Simulation summary

Crystal & Case & Functional & Remark & Result \\
\hline
Sc–Ba pair (neutral atoms, isolated) & lowest electronic state found, positive when Ba carries the partial positive charge & scalar-relativistic r²SCAN & - & dipole moment with the atoms 1.2 Å apart 0.43 D; dipole moment with the atoms 1.3 Å apart 0.39 D; dipole moment with the atoms 1.4 Å apart 0.42 D; dipole moment with the atoms 1.5 Å apart 0.56 D; dipole moment with the atoms 1.6 Å apart 0.54 D; dipole moment with the atoms 1.8 Å apart 0.92 D \\
Sc-substituted wurtzite AlN (50% cation-site substitution) & (0001) epitaxial film, +2% biaxial strain, alloy modeled by one Al$_{24}$Sc$_{24}$N$_{48}$ SQS & r²SCAN+rVV10 & - & V per cation 23.69 Å³; axial ratio 1.330; mean dimensionless internal parameter, u 0.4478; mean biaxial stress (tension positive) 2.3 GPa \\
amorphous SiO$_{2}$ capped with amorphous Al$_{2}$O$_{3}$ & Al atom (bonded to 1 H at 1.62 Å and 3 O at 1.71 to 1.81 Å; bonded to the added H; at the interface) at interstitial H (charge -1; 0.3 Å into the amorphous SiO2 from the interface) in a stack & HSE06 ΔSCF & atoms' shifts narrowly missed their lab check; one small model of the interface; includes a wider rearrangement of the stack; atoms move off their sites; the frozen core made Al's shifts 12% off in test molecules & change in the same atom's Al 2p binding energy on introducing the defect -1.24 eV \\
amorphous InGaZnO_x (In/Ga/Zn molar ratio 5/1/3) & O atom (of those within 4 Å) whose 1s level changes most at an O vacancy (charge +2) & r²SCAN ΔSCF & not checked against measurements; a learned potential made the glass; without the cell's charged background, about 0.2 eV higher per unit of positive charge; some sites aren't minima in HSE06; some sites include a lasting rearrangement of the glass & average O 1s binding energy shift of 16 sites with respect to the O average in the defect-free film 0.23 eV; lowest of 16 site-resolved oxygen 1s binding-energy shifts, with the oxygen mean in the defect-free film taken as zero -0.48 eV; O 1s chemical shift with respect to the average O 1s binding energy in the defect-free film, highest of 16 sites 1.04 eV; mean O 1s binding-energy shift of the 3 sites coordinated by 2 In and 2 Zn, referenced to the mean for O in the defect-free film 0.12 eV; mean O 1s binding-energy shift of the 4 sites coordinated by 3 In and 1 Zn, referenced to the mean for O in the defect-free film 0.44 eV \\